HSE06 predicts that Ca2Si3O8 in C2/m (+1% biaxial strain in the (001) plane, other dimensions held) has a calculated min. direct gap of 6.496 eV, a median energy of optical transitions of 14.68 eV, an E_strain of 2.015 meV per atom and a half-trace of the in-plane stress tensor (compression negative) of 3.445 GPa.